Calculated properties

formula; symmetry; case; theory; remark; result; lab value
Tl3BiS4; I4/mmm; -; PET-MAD-S 1.6 (machine-learned potential); -; lowest optical phonon frequency at Γ (imaginary shown as negative) -115.9 1/cm; -
Mg2ZnC3N6; C2/m; under 4 GPa pressure; r²SCAN; -; "lowest optical phonon frequency at Γ (imaginary shown as negative) 144.0 1/cm; average high-frequency dielectric constant 3.635; direction-averaged n(0) 1.907"; -
TiZnIn2; P4/mmm; -; TPSS; doubtful: it includes the strain energy of another functional's geometry; formation energy from the elements -0.1 eV atom⁻¹; -
La2AgP2O; C2/m; -; GGA-PBEsol; -; lowest optical phonon frequency at Γ (imaginary shown as negative) 51.59 1/cm; -
arsenopyrite-type FeAsTe; -; -; HSE06; -; formation energy from the elements 0.0 eV atom⁻¹; -
CrRu2Pb; R-3m; -; optB86b-vdW; -; total magnetic moment per atom 0.0 μ_B/atom; -
RbCaIrH6; F-43m; -; MACE-MPA-0 (machine-learned potential); -; "modulus of rigidity (Hill average) 16.12 GPa; E_Hill 42.74 GPa; stiffness matrix element C11 72.15 GPa; stiffness matrix element C12 25.35 GPa; stiffness matrix element C44 12.51 GPa; Poisson's ratio (Voigt–Reuss–Hill average) 0.326"; -
FeNi2Cu; P4/mmm; -; LDA; -; "density of states N(E) averaged over approximately EF ± 0.2 eV 0.837 states/eV per atom; avg. Fermi velocity vF 3.472 10⁵ m/s; electron spin polarization in an energy window around EF -41.60 %; largest local magnetic moment (spin contribution) 2.423 μ_B"; -
CdAl2O4; Pnma; -; optB86b-vdW; doubtful: it includes the strain energy of another functional's geometry; formation energy from the elements -2.6 eV atom⁻¹; CdAl2O4 (phase not stated): formation enthalpy = -1919 kJ/mol (298 K)
KRhSe2; R3m; -; GGA-PBEsol; -; "stiffness matrix element C13 34.40 GPa; stiffness matrix element C33 76.12 GPa; stiffness matrix element C44 25.19 GPa; Poisson's ratio (Voigt–Reuss–Hill average) 0.283; polycrystalline longitudinal sound velocity 4.177 km s⁻¹; transverse wave speed cT in a polycrystalline solid 2.296 km s⁻¹"; -
Ta3Ni; Pm-3n; lattice fixed to that of Ta3Pd; EAM (force field); without LO-TO splitting; top zone-centre optical mode 203 1/cm; -
Nb6V; C2/m; -; GGA-PBEsol; -; Debye temperature ΘD from the average sound velocity 233.6 K; -
RhPdZnAl; P4mm; under 12 GPa pressure; HSE06; without LO-TO splitting; top zone-centre optical mode 367 1/cm; -
ordered SrLaAgSe0.5S2.5; Cm; -; HSE06; -; calculated smallest direct gap 2.016 eV; -
Rb2LiTlI4; P2/m; -; LDA; -; "lowest optical phonon frequency at Γ (imaginary shown as negative) -44.62 1/cm; average high-frequency dielectric constant 4.037; direction-averaged n(0) 2.009"; -
GaAl4As2N3; C2; -; mTASK; -; directionally averaged hole effective mass (harmonic mean) 1.286 m_0; -